Calculated properties

Formula & Space group & System & Theory & Remark & Result \\
\hline
wurtzite zinc(II) oxide & - & substitutional manganese impurity at the zinc site (Mn_Zn), charge +1, spin 2, about Cs symmetry, nucleus: Zn with 4 O at 1.95 to 2.02 Å, 3.26 Å from the atom with the most spin, mean of 2 alike & r²SCAN on HSE06 geometries & - & ⁶⁷Zn quadrupolar coupling constant C_Q 10.1 MHz; Voronoi spin population of the atom 0.006 electrons \\
monoclinic InGaZnO4 (indium gallium zinc oxide) & P2/m & vacancy-aluminum pair (V_Ga–Al_Ga), Ga and Zn ordered in rows, charge -2, spin 1/2, about Cs symmetry, nucleus: Zn with 5 O at 1.99 to 2.08 Å, 2.08 Å from the atom with the most spin, mean of 2 alike & DD-PBE0 on HSE06 geometries & the sign means little, as η is near 1 & ⁶⁷Zn quadrupolar coupling constant C_Q -20.6 MHz \\